First-principles data

Mg3Ga2O4 (space group C2/m) | DFT (r2SCAN) | D_calc: 4.53 g/cm³ | energy above the lowest-energy combination of other phases: 62 meV per atom | cohesive energy (E_coh): 4.78 eV per atom | N(EF): 0.03 per eV per atom
silicon(IV) oxide (space group C2/m), ISPIN = 1 | r2SCAN+rVV10 | D_calc: 2.42 g/cm³ | cohesive energy (E_coh): 6.52 eV per atom; vs lab value: SiO2 (hexagonal): density 2650 kg/m³ (298 K); SiO2 (α-tridymite): cohesive energy 6.3675 eV per atom (0 K)
Re3FeIr2 (space group P-6m2) | DFT (r2SCAN) | D_calc: 19.70 g/cm³ | energy above the lowest-energy combination of other phases: 174 meV per atom | cohesive energy (E_coh): 7.00 eV per atom | N(EF): 0.58 per eV per atom
CuCoInO4 (space group R3m) | r2SCAN+U | D_calc: 6.23 g/cm³ | N(EF): 0.183 per eV per atom
TiRu2O7 (space group P21/c) | r2SCAN+rVV10 | D_calc: 5.62 g/cm³ | energy above the lowest-energy combination of other phases: 59 meV per atom | cohesive energy (E_coh): 5.53 eV per atom
CuVMoI6 (space group Fdd2) | r2SCAN+U+rVV10 | D_calc: 5.16 g/cm³ | energy above the lowest-energy combination of other phases: 67 meV per atom
Y5Bi3 (space group P63/mcm) | r2SCAN+rVV10 | D_calc: 7.73 g/cm³ | energy above the lowest-energy combination of other phases: -11 meV per atom | cohesive energy (E_coh): 4.56 eV per atom | N(EF): 0.61 per eV per atom
LaHfCoSi (space group P4/nmm) | DFT (r2SCAN) | D_calc: 7.26 g/cm³ | energy above the lowest-energy combination of other phases: 333 meV per atom | cohesive energy (E_coh): 5.23 eV per atom | N(EF): 0.64 per eV per atom
Sr3ScInSb4 (space group Pmn21) | DFT (r2SCAN) | D_calc: 4.80 g/cm³ | energy above the lowest-energy combination of other phases: 45 meV per atom | cohesive energy (E_coh): 3.48 eV per atom
YNi2C2 (space group Pm) | DFT (r2SCAN) | D_calc: 6.48 g/cm³ | energy above the lowest-energy combination of other phases: 45 meV per atom | cohesive energy (E_coh): 6.05 eV per atom | N(EF): 0.39 per eV per atom
Nd2Cu2O5 (space group Pbam) | r2SCAN+U | D_calc: 7.61 g/cm³ | energy above the lowest-energy combination of other phases: 32 meV per atom
cubic tricesium antimonide | r2SCAN+rVV10 | D_calc: 4.61 g/cm³ | energy above the lowest-energy combination of other phases: 5 meV per atom | cohesive energy (E_coh): 1.86 eV per atom; vs lab value: density 4.4 g/cm³ (cubic)
Nb2Mn3Al (space group P63/mmc) | DFT (r2SCAN) | D_calc: 7.07 g/cm³ | cohesive energy (E_coh): 4.55 eV per atom | N(EF): 0.565 per eV per atom
Li3Ba2EuBi3 (space group P63/mcm) | r2SCAN+rVV10 | D_calc: 6.34 g/cm³ | energy above the lowest-energy combination of other phases: 19 meV per atom | cohesive energy (E_coh): 3.14 eV per atom
Cr2Si (space group Pmmn) | DFT (r2SCAN) | D_calc: 5.93 g/cm³ | energy above the lowest-energy combination of other phases: 95 meV per atom | cohesive energy (E_coh): 3.98 eV per atom | N(EF): 0.49 per eV per atom
1T-stannic selenide (space group P-3m1) | r2SCAN+rVV10 | D_calc: 5.82 g/cm³ | energy above the lowest-energy combination of other phases: -67 meV per atom | cohesive energy (E_coh): 3.40 eV per atom; vs lab value: density 6.01 g/cm³ (trigonal), cohesive energy 3.03 eV per atom (heats of formation)